{"compound": "monoclinic gallium(III) oxide", "system": "Be–Cl defect pair (Be_{Ga}–Cl_{O}), ground-state configuration in each charge state", "method": "HSE06 hybrid DFT", "remark": "not checked against measurements", "V_rel (q = 0) [Å3]": 0.9, "rate of change of formation energy with (001) in-plane biaxial tensile strain at charge 0 [meV/%]": 81, "strain derivative of the defect formation energy under uniaxial tension along [100], charge state 0 [meV/%]": 32}
{"compound": "a-In-Ga-O (cation ratio In:Ga = 2:1)", "system": "O atom (bonded to 1 In and 2 Ga; 2.93 Å from the defect) at an O vacancy holding one H (charge +1; as H on metal; the missing O was bonded to 2 In and 2 Ga; nearest metals In at 1.9 Å, Ga at 2.0 Å, In at 2.1 Å, Ga at 2.9 Å and Ga at 3.6 Å)", "method": "HSE06 on r2SCAN geometries", "remark": "such values missed their lab check; a learned potential made the glass; includes a lasting rearrangement of the glass", "NQCC C_Q for ¹⁷O [MHz]": 4.88}